Calculated properties

formula	symmetry	case	theory	remark	result
Sn2NiPd9	#123	Pb substitutional on Sn, sublattice concentration 1/4	DFT-HSE06	doubtful: the cells may be in different spin or electronic states, so their differences needn't come from the stated change	net spin magnetization integrated over the cell 4.723 Bohr magnetons
paramelaconite (Cu4O3)	-	As substitutional on O (site 2 of 2), with 16.7% arsenic	DFT-PBEsol	-	cell length c 10.02 Å; average bond length at the dopant site (4 nearest neighbors) 2.269 Å; change in average atomic volume 5.369 %
Cu6As2PS7	#1	closely spaced dopants	r2SCAN+SOC	-	density of states within about 0.4 eV of the Fermi energy 0.290 states/eV per atom
WV2HfO10	#75	neutral vacancy on the vanadium sublattice, 28-atom simulation cell	mBEEF	-	net spin magnetization integrated over the cell 1 Bohr magnetons; max. atomic spin moment ms 0.200 Bohr magnetons
HfTiV2Ge2	I4mm	Nb substituting for V, 1 in 10	DFT-r2SCAN	-	cell parameter a 3.668 Å; cell length c 14.22 Å; average bond length at the dopant site (8 nearest neighbors) 2.676 Å; change in average atomic volume 1.186 %
La2BiTe	I41/amd	neutral Bi-on-Te antisite, 32-atom cell	HISS	-	density of states within about 0.4 eV of the Fermi energy 0.343 states/eV per atom
Cu4Pd8Y	#12	-	DFT-PBEsol	-	density of states within about 0.4 eV of the Fermi energy 0.875 states/eV per atom
TaB2 (tantalum diboride)	#164	Lu substitutional on Ta, sublattice concentration 1/18	DFT-HSE06	doubtful	energy of substitution -0.9 eV
AlInB4SbAs5	Cm	-	PET-OMAD-S (machine-learned potential)	-	bulk modulus K 92 GPa
Tl2PtCl6	Fm-3m	Fe substituting for Pt, 1 in 4	DFT-HSE06	-	computed largest energy gap near the Fermi level 2.356 eV; computed E_LUMO − E_HOMO 0.000 eV; net spin magnetization integrated over the cell 4 Bohr magnetons; max. atomic spin moment ms 3.867 Bohr magnetons
Ti2ZrAl4O12	#148	-	DFT-HSE06	-	E_f -3.2 eV per atom
Cs2IrCl4IBr	I4mm	-	DFT-r2SCAN	-	density of states within about 0.4 eV of the Fermi energy 0.578 states/eV per atom; spin polarisation of the electronic states near the Fermi level -48.57 %; max. atomic spin moment ms 0.580 Bohr magnetons; energy of mixing ΔE_mix (reference states: Cs2IrCl4Br2 and Cs2IrCl4I2, both in space group I4/mmm) 2.265 meV/atom
Fe3B2	#127	-	DFT-PBEsol	-	magnetic moment 1.0 μ_B/atom
GaCuPdHf (110) surface	#216	6.6 Å thick film	PET-OMAD-S (machine-learned potential)	-	γ_surf 1.6 J m⁻²
AlAu2Ti5	#139	-	DFT-r2SCAN	-	density of states within about 0.2 eV of the Fermi energy 0.859 states/eV per atom
Al3Co3Ti2	#99	neutral vacancy on the Co sublattice (next to 2 Al, 6 Co and 4 Ti), 32-site supercell, all Δμ = 0 relative to the elemental phases	DFT-r2SCAN	-	ΔEf 1.3 eV